{"compound": "GeSi₆", "space_group": "R3m, No. 160", "system": "under +3% shear between [11-20] and [1-100]", "method": "DFT (PBE)", "mean distance to the nearest neighbour [Å]": 2.368, "shortest distance from Ge to its first shell of neighbours [Å]": 2.383, "longest distance from Ge to its first shell of neighbours [Å]": 2.425}
{"compound": "VPO₃", "system": "two-dimensional crystal", "method": "DFT (PBEsol)", "remark": "doubtful", "mean distance to the nearest neighbour [Å]": 1.664, "height between the outermost atoms [Å]": 2.843, "lattice constant a [Å]": 4.647, "mean distance from the V site to its 6 nearest neighbours [Å]": 2.119}
{"compound": "MoReTe₄", "system": "two-dimensional crystal", "method": "DFT (PBEsol)", "mean distance to the nearest neighbour [Å]": 2.677, "height between the outermost atoms [Å]": 4.020, "lattice constant a [Å]": 3.351, "lattice constant b [Å]": 6.163, "mean distance from the Te site to its 3 nearest neighbours [Å]": 2.718}
{"compound": "YLuSi₂O₇", "space_group": "C2/m, No. 12", "system": "-1.5% biaxial (100) strain at constant perpendicular cell length", "method": "DFT (r2SCAN)", "mean distance to the nearest neighbour [Å]": 1.725, "shortest distance from Y to its first shell of neighbours [Å]": 2.213, "longest distance from Y to its first shell of neighbours [Å]": 2.301}
{"compound": "TaVNb₂S₈", "system": "two-dimensional crystal, under an in-plane biaxial strain of +2.4%", "method": "DFT (PBE)", "mean distance to the nearest neighbour [Å]": 2.456, "height between the outermost atoms [Å]": 3.022, "shortest distance from S to its first shell of neighbours [Å]": 2.432, "longest distance from S to its first shell of neighbours [Å]": 2.501}
{"compound": "Ag3Cu3Sn2", "space_group": "Pmm2", "system": "+2% biaxial strain in the (001) plane, other dimensions held", "method": "DFT (PBEsol)", "mean distance to the nearest neighbour [Å]": 2.748, "shortest distance from Ag to its first shell of neighbours [Å]": 2.741, "longest distance from Ag to its first shell of neighbours [Å]": 3.074}
{"compound": "Ta₂Al", "space_group": "P4₂/mnm, No. 136", "system": "same cell size and shape as V₂Al", "method": "DFT (PBE)", "mean distance to the nearest neighbour [Å]": 2.477, "mean distance from the Ta site to its first shell of neighbours [Å]": 2.789}
{"compound": "Pt₃Al₃BC", "space_group": "Amm2, No. 38", "system": "same cell size and shape as Pt₃Ga₃BC", "method": "DFT (PBE)", "mean distance to the nearest neighbour [Å]": 2.176, "mean distance from the Al site to its 2 nearest neighbours [Å]": 2.265}
{"compound": "hexagonal La2O3", "space_group": "P-3m1", "system": "-4.5% biaxial strain in the (11-20) plane, other dimensions held", "method": "DFT (PBEsol)", "mean distance to the nearest neighbour [Å]": 2.343, "shortest distance from La to its first shell of neighbours [Å]": 2.295, "longest distance from La to its first shell of neighbours [Å]": 2.631}
{"compound": "ordered Ta₀.₅Nb₀.₅Mo", "space_group": "P2/m, No. 10", "system": "under uniaxial strain of +3.6% in the [100] direction, other dimensions fixed", "method": "DFT (PBEsol)", "mean distance to the nearest neighbour [Å]": 2.752, "shortest distance from Ta to its first shell of neighbours [Å]": 2.756, "longest distance from Ta to its first shell of neighbours [Å]": 2.902}
{"compound": "NbMo", "space_group": "Cmmm, No. 65", "system": "+3% biaxial (100) strain at constant perpendicular cell length", "method": "DFT (r2SCAN)", "mean distance to the nearest neighbour [Å]": 2.825, "shortest distance from Mo to its first shell of neighbours [Å]": 2.825, "longest distance from Mo to its first shell of neighbours [Å]": 2.863}
{"compound": "ordered Si₀.₅Ge₀.₅", "space_group": "P-3m1, No. 164", "system": "+4.5% biaxial (0001) strain at constant perpendicular cell length", "method": "DFT (PBE)", "mean distance to the nearest neighbour [Å]": 2.474, "shortest distance from Si to its first shell of neighbours [Å]": 2.467, "longest distance from Si to its first shell of neighbours [Å]": 2.512}
{"compound": "ZrTi₄V₂N₇", "space_group": "R3m, No. 160", "system": "+2% biaxial (0001) strain at constant perpendicular cell length", "method": "DFT (PBE)", "mean distance to the nearest neighbour [Å]": 2.144, "shortest distance from Ti to its first shell of neighbours [Å]": 2.136, "longest distance from Ti to its first shell of neighbours [Å]": 2.170}
{"compound": "ordered Cd₀.₅Zn₀.₅In₂O₄", "space_group": "F-43m, No. 216", "system": "under uniaxial strain of +1.5% in the [001] direction, other dimensions fixed", "method": "DFT (r2SCAN)", "mean distance to the nearest neighbour [Å]": 2.141, "shortest distance from Cd to its first shell of neighbours [Å]": 2.187, "longest distance from Cd to its first shell of neighbours [Å]": 2.187}
{"compound": "ZnIn₂GeO₆", "space_group": "P-6m2, No. 187", "system": "same cell size and shape as ZnIn₂SnO₆", "method": "DFT (r2SCAN)", "mean distance to the nearest neighbour [Å]": 1.998, "mean distance from the Ge site to its 5 nearest neighbours [Å]": 1.933}
{"compound": "WTiSi₂", "space_group": "Pmm2, No. 25", "system": "+2% biaxial (001) strain at constant perpendicular cell length", "method": "DFT (r2SCAN)", "mean distance to the nearest neighbour [Å]": 2.633, "shortest distance from Ti to its first shell of neighbours [Å]": 2.659, "longest distance from Ti to its first shell of neighbours [Å]": 3.128}